Computed values

orthorhombic Li6TaBiO8 in Fmm2, #42 / M06-HF / calculated lowest direct band-gap energy E_dir: 10.20 eV